DFT results

Rb4PtO4 (space group C2/m) was studied in r2SCAN, where its magnitude of the Pt spin magnetic moment with spin-orbit coupling equals 0.59 μ_B.

Within r2SCAN, Ca2TiPt4Ga3 (space group #115) is found to have a magnitude of the Ti spin magnetic moment with spin-orbit coupling of 0.20 μ_B.

Within r2SCAN, TlGeIrO6 (space group #163) is found to have a magnitude of the Ir spin magnetic moment with spin-orbit coupling of 0.66 μ_B.

Within r²SCAN+rVV10, K3NpSb2Te6 (space group #12) is found to have a magnitude of the Np spin magnetic moment with spin-orbit coupling of 3.70 μ_B.